Simulation summary

At the r2SCAN on r2SCAN+rVV10 geometries level, a freestanding (110)-oriented rutile TiO₂ (P42/mnm) film 6 cation layers thick (1 Hf (on Ti) per 38 Å² 2×1 cell, clean faces, dopants in the first cation layer) (remark: the same calculation in r2SCAN+rVV10 missed its lab check) shows a segregation energy from the film's middle (negative if favorable) of 0.101 eV per Hf.